a single Mn adatom on Au(111) / r²SCAN+rVV10 / distance to the nearest Au atom (at its lowest site) 2.58 Å / height above the clean surface's outermost atom (at its lowest site) 1.89 Å / Bader charge (at its lowest site) 0.85 e / magnitude of its Hirshfeld spin moment (at its lowest site) 4.84 μB / energy in the hcp hollow less that in the fcc hollow 0.002 eV